crystal & case & functional & remark & density of atomic contacts across the interface between film-side O and electrode-side Ir [per nm²] & shortest contact distance between film O and electrode Ir atoms [Å] & mean contact distance between the film's oxygen and the electrode's iridium atoms [Å] & density of atomic contacts across the interface between film-side Hf and electrode-side Ir [per nm²] & shortest contact distance between film Hf and electrode Ir atoms [Å] & mean contact distance between the film's hafnium and the electrode's iridium atoms [Å] \\
\hline
FE Hf$_{0.5}$Zr$_{0.5}$O$_{2}$(111) (Pca2_1) between (111)-oriented iridium plates with no voltage across them & 10 cation planes thick, ordered alloy, fcc Ir strained to fit the film, abrupt single-domain model, polarization counted from cubic fluorite, at the interface that the polarization points away from & r2SCAN+rVV10 & not checked against measurements & 8.8 & 1.98 & 2.14 & 15.5 & 2.99 & 3.45 \\